DFT results

At the HSEsol level, hexagonal LaIrZn (space group P6̄m2) (+2.4% uniaxial strain along [1-100], other dimensions held) shows a softest optical mode frequency at q = 0 (negative if unstable) of 65.73 1/cm.
According to PBEsol, trigonal Pb₂ZnSe₂Te (space group P3̄m1) (on the lattice of Pb2CdSe2Te) has a softest optical mode frequency at q = 0 (negative if unstable) of -45.54 1/cm.
According to PET-OMat-S+D3(BJ) (machine-learned potential), rhombohedral Zr₃SeS₅ (space group R3) has a softest optical mode frequency at q = 0 (negative if unstable) of 65.27 1/cm.
At the LDA level, tetragonal KNaCdSe₂ (space group I4̄m2) shows a softest optical mode frequency at q = 0 (negative if unstable) of 66.81 1/cm.
According to PBEsol, orthorhombic CuGe₂Te₃ (space group Imm2) has a softest optical mode frequency at q = 0 (negative if unstable) of 60.76 1/cm.
According to PBEsol, rhombohedral ZnInAsS (space group R3m) has a softest optical mode frequency at q = 0 (negative if unstable) of 49.34 1/cm.
At the PET-OMAD-S (machine-learned potential) level, trigonal Nb₂Ru (space group P3̄m1) (at 6 GPa) shows a softest optical mode frequency at q = 0 (negative if unstable) of 161.5 1/cm.
At the PBEsol level, rhombohedral Ti₂V₃Cr (space group R3̄m) shows a softest optical mode frequency at q = 0 (negative if unstable) of 151.2 1/cm.
According to PBEsol, Sr2InTaO6 (space group C2/m) has a softest optical mode frequency at q = 0 (negative if unstable) of 72.06 1/cm.
At the PBEsol level, D03 Mn₃Ga (space group Fm3̄m) (remark: not the ground state) shows a softest optical mode frequency at q = 0 (negative if unstable) of 198.8 1/cm.
According to LDA, monoclinic Sn₅S₂Te₃ (space group Cm) has a softest optical mode frequency at q = 0 (negative if unstable) of 34.59 1/cm.
At the B3PW91 level, cubic perovskite barium metasilicate shows a softest optical mode frequency at q = 0 (negative if unstable) of -101.2 1/cm.
At the PBEsol level, tetragonal Y₂HfIn₃ (space group P4/mmm) shows a softest optical mode frequency at q = 0 (negative if unstable) of 62.61 1/cm, a 300 K lattice-scattering resistivity in the basal plane of 24.12 micro-ohm cm, a phonon contribution to the c-axis resistivity at 300 K of 63.48 micro-ohm cm, an electron-phonon interaction constant lambda of 0.358 and a 300 K electron mean free path of 5.939 nm.
At the PET-MAD-S 1.6 (machine-learned potential) level, In2Al2P3As (space group P-4m2) shows a softest optical mode frequency at q = 0 (negative if unstable) of 51.84 1/cm.
At the LDA level, orthorhombic InAl₂NAs₂ (space group Immm) shows a softest optical mode frequency at q = 0 (negative if unstable) of 68.79 1/cm.
At the r²SCAN level, monoclinic Sc₂B₂O₄SeS (space group Cm) (on the lattice of Y2B2O4SeS) shows a softest optical mode frequency at q = 0 (negative if unstable) of -84.79 1/cm, a relative permittivity ε_r (electronic contribution, averaged over directions) of 4.361 and a zero-frequency electronic refractive index (directional average) of 2.088.